Formula & Symmetry & Method & Remark & Formation enthalpy [eV/atom] \\
\hline
Ti2N2O & Cc & r2SCAN meta-GGA & - & -2.13 \\
FeMn3F10 & P2_1/c & PBE+U & - & -2.82 \\
Mo3NbSe8 & Imm2 & PBE+D3(BJ) & - & -0.72 \\
Ti2TaC3 & P-6m2 & DFT (PBEsol) & - & -0.60 \\
In2PAs & R3m & PW91 & - & -0.25 \\
Zn8Se7Te & R3m & DFT-LDA & doubtful: it includes the strain energy of another functional's geometry & -0.51 \\
SnCd4Se4Te & R3m & DFT-LDA & doubtful: it includes the strain energy of another functional's geometry & -0.38 \\
LaCd4Ca & F-43m & DFT (PBEsol) & - & -0.34 \\